LAK run on Pb₃C₂Ge in Imm2, orthorhombic (remark: doubtful: it includes the strain energy of another functional's geometry) finished: formation energy = 1.16 eV/atom
r2SCAN run on Hf₃ZrN₄ in Cmmm, orthorhombic finished: formation energy = -1.90 eV/atom
r2SCAN run on AgIn₅Se₈ in P4̄2m, tetragonal finished: formation energy = -0.65 eV/atom
HSE06 run on KAgF₂ in P6₃/mmc, hexagonal finished: formation energy = -1.92 eV/atom
PBEsol run on MgHg3S4 in P-43m (remark: doubtful: two programs disagree under PBEsol) finished: formation energy = -0.48 eV/atom
r2SCAN run on SrTiIrGa in F4̄3m, cubic finished: formation energy = -0.18 eV/atom
r2SCAN+rVV10 run on BaSr₃Bi₂O in Immm, orthorhombic finished: formation energy = -1.68 eV/atom
LDA run on Hg₄S₃Se in Pmn2₁, orthorhombic (remark: doubtful: it includes the strain energy of another functional's geometry) finished: formation energy = -0.21 eV/atom